anatase-type SnO2 [I4_1/amd] was studied in DFT (PBEsol), where its highest zone-centre vibration of the computed cell equals 722.4 cm⁻¹.

Within PBE+D3(BJ), WMoS3Se [P3m1] ((1,1) superlattice) is found to have a highest zone-centre vibration of the computed cell of 461.3 cm⁻¹.

Mo2S2TeSe [P3m1] ((1,1) superlattice) was studied in PBE+D3(BJ), where its highest zone-centre vibration of the computed cell equals 428.1 cm⁻¹.

Pd3CoSeSTe2 [P3m1] (1 + 1 superlattice) was studied in PET-OMat-S (machine-learned potential), where its highest zone-centre vibration of the computed cell equals 201.4 cm⁻¹.

Within PET-OMat-S (machine-learned potential), SnZrSe2S2 [Cmmm] ((1,1) superlattice) is found to have a highest zone-centre vibration of the computed cell of 331.3 cm⁻¹.

Within PET-OMAD-S (machine-learned potential), NaAsSe2 [Cm] is found to have a highest zone-centre vibration of the computed cell of 279.2 cm⁻¹.

sodium gallium aluminum oxide (Na2GaAlO4) [P-3m1] was studied in MACE-MPA-0 (machine-learned potential), where its highest zone-centre vibration of the computed cell equals 656.8 cm⁻¹.

intermetallic WMoCo3Ni3 [P-6m2] ((1,1) superlattice) was studied in EAM (force field), where its highest zone-centre vibration of the computed cell equals 289.7 cm⁻¹.

BiPd2Co2SbAs2 [Pmm2] ((1,1) superlattice) was studied in PET-OMat-S (machine-learned potential), where its highest zone-centre vibration of the computed cell equals 251.5 cm⁻¹.

Within DFT (PBEsol), aluminum gallium nitride (AlGaN2) [P3m1] ((1,1) superlattice) is found to have a highest zone-centre vibration of the computed cell of 699.6 cm⁻¹.

Within MACE-MPA-0 (machine-learned potential), hafnium zirconium molybdenum carbide (HfZr2MoC4) [Cm] is found to have a highest zone-centre vibration of the computed cell of 587.9 cm⁻¹.

Within DFT (PBE), Ba2F2IBr [P4mm] ((1,1) superlattice) is found to have a highest zone-centre vibration of the computed cell of 248.2 cm⁻¹.